With r2SCAN, we obtain for the (11-20) KLi2AsBr6 surface (R-3) (slab thickness = 10.0 Å) a conduction band minimum below the vacuum level of 4.1 eV. With r2SCAN+D3(BJ), we obtain for a 2D sheet of AcFBrI (R3m) (2-layer) (remark: doubtful) a conduction band minimum below the vacuum level of 2.8 eV. Calculations on a (010) slab of Li2TlCl3 (thickness t ≈ 8 Å (ordered-cell indices), Cs substitution at the outermost Tl sites) with PBEsol yield a conduction band minimum below the vacuum level of 1.6 eV. Calculations on the (110) surface of NiBiO4 (I41md) (9.5 Å film) with r2SCAN yield a conduction band minimum below the vacuum level of 6.6 eV. With r2SCAN+rVV10, we obtain for the (001) InGaTe3 surface (P21/c) (slab thickness = 22.1 Å) a conduction band minimum below the vacuum level of 4.4 eV. Calculations on the (100) surface of InAlS2 (C2) (10.0 Å film) with r2SCAN yield a conduction band minimum below the vacuum level of 3.2 eV. Calculations on the (110) Pb3Sn2Se2Te3 surface (C2/m) (slab thickness = 8.3 Å) with r2SCAN yield a conduction band minimum below the vacuum level of 3.8 eV. With LDA, we obtain for the (100) RbKMgH4 surface (I4mm) (slab thickness = 8.1 Å) a conduction band minimum below the vacuum level of 0.6 eV. Calculations on a 2D sheet of ordered PtS1.25Te0.75 (Pm) (number of layers: 1) with rVV10 (remark: doubtful) yield a conduction band minimum below the vacuum level of 4.6 eV. Calculations on the (010) Cu2SiTe3 surface (Cc) (slab thickness = 12.5 Å) with HISS yield a conduction band minimum below the vacuum level of 5.1 eV. With r2SCAN+rVV10+SOC, we obtain for the (001) surface of YWN3 (Cmcm) (9.0 Å film) a conduction band minimum below the vacuum level of 4.9 eV. With PBEsol, we obtain for the (110) surface of Cs5AuBr4 (I4/mmm) (14.4 Å film) a conduction band minimum below the vacuum level of 1.8 eV. With r2SCAN, we obtain for the (100) surface of In4GaN5 (Imm2) (5.2 Å film) a conduction band minimum below the vacuum level of 4.5 eV. Calculations on the (010) Sr2Sc2O5 surface (C2/m) (slab thickness = 4.1 Å) with BLYP yield a conduction band minimum below the vacuum level of 0.5 eV. Calculations on the (11-20) surface of PbSe (P63/mmc) (6.3 Å film) with mTASK yield a conduction band minimum below the vacuum level of 3.7 eV. Measurements on PbSe (Fm-3m) find an electron affinity of 4.2 eV. Calculations on a 2D sheet of HfSHBr (R3m) (number of layers: 1) with r2SCAN+D3(BJ) (remark: doubtful) yield a conduction band minimum below the vacuum level of 4.1 eV. Calculations on the (001) RbNaCdO2 surface (C2/c) (slab thickness = 9.6 Å) with r2SCAN yield a conduction band minimum below the vacuum level of 1.9 eV. Calculations on a 2D sheet of VPt2S3Se3 (Cm) (2-layer) with TASK (remark: doubtful) yield a conduction band minimum below the vacuum level of 4.8 eV. With HSE06, we obtain for the (11-20) CdZn2Se2Te surface (P3m1) (slab thickness = 4.2 Å) a conduction band minimum below the vacuum level of 3.1 eV. Calculations on a 2D sheet of γ-PdCl2 (4-layer) with rev-vdW-DF2 yield a conduction band minimum below the vacuum level of 6.0 eV. With LDA, we obtain for the (010) surface of Y2ScAlO6 (P21/c) (11.1 Å film) a conduction band minimum below the vacuum level of 2.9 eV. Calculations on the (100) Cs2UO4 surface (I4/mmm) (slab thickness = 4.4 Å) with HSE06 yield a conduction band minimum below the vacuum level of 0.8 eV. Calculations on a sheet of Mo2SSeTe2 (C2/m) (1 layer) with r2SCAN+D3(BJ) (remark: doubtful) yield a conduction band minimum below the vacuum level of 4.6 eV. Calculations on the (010) surface of Tl3Cd2I7 (Pbam) (22.1 Å film) with PBEsol yield a conduction band minimum below the vacuum level of 3.9 eV.